Calculated properties

1. tetragonal YHf2Ga9 (P4/mmm, #123): DFT-r2SCAN heat of formation -0.43 eV/atom
2. Mg2TiIr2 (I4/mmm): DFT-r2SCAN heat of formation -0.71 eV/atom